First-principles data

* gas-phase reaction Al(C2H5)Cl2 → AlCl2 + C2H5: a collision-limit estimate on CCSD(T)//PBE0-D3(BJ) with Lindemann falloff (remark: not checked against measurements) upper bound on the rate constant as log10(k/s⁻¹), 300 °C, 100 Pa N2 -10.5
* amorphous In-Zn oxide (In:Zn = 1:2), In atom (bonded to 6 O; 2.81 Å from the defect) at interstitial H (charge +1; as a hydroxyl; nearest metals Zn at 2.4 Å, Zn at 2.6 Å, Zn at 2.6 Å, In at 2.7 Å and In at 2.8 Å): LAK on r2SCAN geometries (remark: such values missed their lab check, which had only other elements; a learned potential made the glass) ¹¹⁵In NMR quadrupolar coupling parameter C_Q -259 MHz
* vacant Si site near the interface between a pseudomorphic Si0.75Ge0.25 layer and its Si(001) substrate, 7.6 Å from interface 1 on the Si0.75Ge0.25 side, at a site with 1 Ge and 3 Si nearest neighbours: DFT-r2SCAN (remark: one site in one model; the same calculation in HSE06 missed its lab check) defect effective U parameter centered on charge state +1 0.04 eV, defect effective U parameter centered on charge state 0 0.55 eV, defect effective U parameter centered on charge state -1 0.20 eV
* H3PO4-assisted Si-N hydrolysis step in aqueous etching of SiCN (modeled by the Si(NH2)3-N(CH3)SiH3 cluster), microsolvated by 3 extra waters, 1 mol/L etchant, associative route: LC-ωPBE-D3(BJ)/SMD//B3LYP-D4 (remark: this method missed its lab check; in ωB97M-V/SMD it lies below a neighboring minimum, so is no barrier from that side) free energy at 25 °C of the 5th transition state, with 2 H transfers, taking the separated reactants as zero -70.4 kJ mol⁻¹, Gibbs energy of the seventh transition state relative to the separated reactants (H transfer, 25 °C) -56.8 kJ/mol, Gibbs energy of the eighth transition state relative to the separated reactants (H transfer, 25 °C) -54.5 kJ/mol
* GaN(0001), with NH2 on three in four of the top Ga atoms and NH3 on the rest, after replacing 5.7 NH2 per nm² by F, reaction NH2(surface) + HF(g) → F(surface) + NH3(g), 1.05 nm² cell: rev-vdW-DF2//r2SCAN+rVV10 (remark: not checked against measurements; the polar slab has an unscreened field) avg. reaction energy, zero to current coverage -0.97 eV, average ΔE of reaction over the coverage range from 2.9 per nm² to the present coverage -0.84 eV
* Al-terminated Al3Ta(110) surface with one Al atom at 1.1 Å depth replaced by Ga: BEEF-vdW on rescaled rev-vdW-DF2 geometries (remark: the same calculation in rev-vdW-DF2 missed its lab check on pure metals) ΔE_sub (Ga from GaH3(g) − 3/2 H2(g), Al to Al(s)) -1.27 eV, segregation energy ΔE_seg referenced to a like site 4.0 Å beneath the surface (negative values favour this site) -0.04 eV
* 4H-SiC(0001), with one H on each top Si atom, after adsorbing 6.1 HCl per nm², 0.98 nm² surface cell: r2SCAN+rVV10 (remark: a rebuilt layer, which a real surface needn't reach; on the hexagonally stacked one of this polytype's two terraces; this method missed its lab check on level shifts) valence band edge of the top half of the slab, referenced to the vacuum level -6.13 eV, E_CBM − E_vac for the slab's top half -3.48 eV
* amorphous SiO2 with 4.1×10¹⁴ OH/cm², reaction [C4H9O3P]H* + Hf(MeCp)2Me(OMe) → [C4H9O3P]Hf(MeCp)2(OMe)* + CH4 (Hf(MeCp)2Me(OMe) = methoxo(methyl)bis(methylcyclopentadienyl)hafnium) at a full inhibitor layer of butylphosphonic acid (bound by BuPO3H2 + OH* → PC4H10O3* + H2O; 3.4 per nm²), 10 Pa gas pressure, 1.45 nm² cell: transition-state theory on r2SCAN+rVV10 (remark: not checked against measurements; a spectator ligand has slipped on or left its metal; from a constrained structure, not a true saddle; one patch of a glass that a learned potential made; the separated products may be too high; the slab has a lower form; the top may be a constrained point on the way into the layer; with estimated vibrations) log10 of the net rate per site in s⁻¹ at 150 °C, ignoring competing reactions -10.9, log10 of the net rate per site in s⁻¹ at 250 °C, ignoring competing reactions -9.6, log10 of the net rate per site in s⁻¹ at 350 °C, ignoring competing reactions -8.6
* isolated neutral P–V atom pair, putative electronic ground state: scalar-relativistic r2SCAN highest occupied orbital eigenvalue ε_H at 0.15 Å -7.82 eV, highest occupied orbital eigenvalue ε_H at 0.2 Å -6.51 eV, highest occupied orbital eigenvalue ε_H at 0.25 Å -5.37 eV, highest occupied orbital eigenvalue ε_H at 0.3 Å -4.50 eV, highest occupied orbital eigenvalue ε_H at 0.35 Å -3.68 eV, highest occupied orbital eigenvalue ε_H at 0.4 Å -4.22 eV
* zinc blende Al0.67Sc0.33N with Y on 4.17% of the cation sites, stress-free, one quasi-random Al30Sc16Y2N48 cell: HSE06 on r2SCAN+rVV10 geometries (remark: not checked against measurements) E − E_wz 126.7 meV per formula unit
* amorphous phase of In-Ga-Zn-O with 1:1:2 cation stoichiometry, H atom (of a hydroxyl; nearest O at 0.996 and 1.71 Å; its O has Zn at 2.10 Å (which has 4 O), In at 2.18 Å (6 O), In at 2.35 Å (5 O)) at interstitial H (charge +1; as a hydroxyl; nearest metals Zn at 2.2 Å, Zn at 2.5 Å, In at 2.6 Å, In at 2.8 Å and In at 2.8 Å): HSE06 on r2SCAN geometries (remark: such values missed their lab check, which had only other elements; a learned potential made the glass) NQCC C_Q for ²H 0.200 MHz, EFG tensor asymmetry 0.07
* reaction MoO2(CH3C(O)CHC(CH2)O)(acac)* → MoO2(acac)* + CH3C(O)CHC(CH2)O* on Mo(111), acac: acetylacetonate: harmonic transition-state theory on rev-vdW-DF2 (remark: this method missed its lab check on barriers) log10 of the forward rate constant in s⁻¹ at 200 °C 7.9, log10 of the forward rate constant in s⁻¹ at 300 °C 8.9, log10 of the forward rate constant in s⁻¹ at 400 °C 9.6, log10 of the reverse rate constant in s⁻¹ at 300 °C, per site at unit coverages 5.2
* InGaZnO4 in a low-density amorphous state at 4.75 g/cm³, O atom (bonded to 2 In and 1 Ga; to 3 In and 1 Ga without the defect; 3.29 Å from the defect) at an O vacancy holding one H (charge +1; as H on metal; the missing O was bonded to 2 In, 1 Ga and 1 Zn; nearest metals Zn at 2.1 Å, Ga at 2.2 Å, In at 2.6 Å, In at 2.7 Å and Ga at 3.3 Å): DFT-r2SCAN (remark: not checked against measurements; a learned potential made the glass; without the cell's charged background, about 0.2 eV higher per unit of positive charge; with the core hole its sign may differ) initial-state contribution to the O 1s binding energy shift from the average over O atoms in the defect-free film -0.18 eV, O 1s binding energy shift without final-state effects, relative to the same atom in the absence of the defect 0.07 eV
* reaction H2O + SiF(OH)3 → HF + Si(OH)4 in aqueous solution, purely implicit solvation in pure water, undissociated molecules at 1 M: LC-ωPBE-D3(BJ)/SMD//B3LYP-D4 (remark: checked against only a few measurements; the continuum hydrates HF too weakly) Gibbs free energy of reaction at 25 °C 33.0 kJ mol⁻¹
* decomposition of surface-bound CH3OH to surface-bound CH2OH and hydrogen adatom on Ni(111): RPBE//rev-vdW-DF2 reaction barrier measured from the adsorbed reactant 0.93 eV, energy of the activated complex relative to the reactant in the gas phase 0.93 eV
* gaseous 4-FC6H4NH2, name: 4-fluoroaniline: PBE0-D3(BJ)//ωB97X-D3(BJ) vertical ionisation energy (VIE) 7.89 eV, adiabatic ionization energy 7.50 eV